{"formula": "Fe-Co compound FeCo3", "sg": "P4/mmm, #123", "xc": "DFT (r2SCAN)", "rms displacement along one axis at 298 K (Fe) [Å]": 0.059, "rms displacement along one axis at 298 K (Co) [Å]": 0.063}
{"formula": "Ba2Mg2As2O", "sg": "C2/m, #12", "xc": "DFT (r2SCAN)", "rms displacement along one axis at 298 K (Ba) [Å]": 0.107, "rms displacement along one axis at 298 K (Mg) [Å]": 0.092, "rms displacement along one axis at 298 K (As) [Å]": 0.092, "rms displacement along one axis at 298 K (O) [Å]": 0.125}
{"formula": "barium copper iridium oxide (Ba2CuIrO6)", "sg": "I4/m, #87", "xc": "DFT (r2SCAN)", "rms displacement along one axis at 298 K (Ba) [Å]": 0.081, "rms displacement along one axis at 298 K (Cu) [Å]": 0.082, "rms displacement along one axis at 298 K (Ir) [Å]": 0.059, "rms displacement along one axis at 298 K (O) [Å]": 0.095}
{"formula": "ruthenium iridium fluoride (RuIrF6)", "sg": "R-3, #148", "xc": "DFT (r2SCAN)", "rms displacement along one axis at 298 K (Ru) [Å]": 0.072, "rms displacement along one axis at 298 K (Ir) [Å]": 0.072, "rms displacement along one axis at 298 K (F) [Å]": 0.103}